First-principles data

With GGA-PBE, we obtain for a neutral platinum antisite on the selenium site in a sheet of PtSe2 (36-atom cell) a vertical distance between the top and bottom atoms of 2.692 Å, an average displacement of first-nearest-neighbor atoms away from the defect site of 0.007 Å and a maximum change in position of a host atom of 0.030 Å.
With HSE06@PBE, we obtain for Ge3Si3N8 [R3] a computed largest E_g near the Fermi energy of 4.189 eV and a computed occupied-unoccupied gap of 4.189 eV.
Calculations on Ta6NbRu5Cu2 [Pm] with GGA-PBEsol yield an a of 6.783 Å, a b of 3.035 Å and a lattice constant c of 10.71 Å.
Calculations on C substituting for N in TaN [P-62m] (1 in 18) with GGA-PBEsol yield an a of 5.195 Å, a lattice constant c of 2.899 Å, an average of the 5 shortest interatomic distances from the doping site of 2.132 Å and an atomic volume change ΔΩ/Ω_0 of 0.272 %.